Calculated properties

- MgLu3O (Pm-3m), +3% biaxial strain in the (111) plane, other dimensions held: r²SCAN density of electronic states g(E) within roughly 0.2 eV on either side of the Fermi level 0.544 states/eV per atom, E_strained − E_unstrained 22.11 meV per atom, average in-plane stress (tensile positive) 5.334 GPa
- ordered BaAl2Si1.5Sn0.5 (P-4m2): GGA-PBEsol calculated E_gap 0.0 eV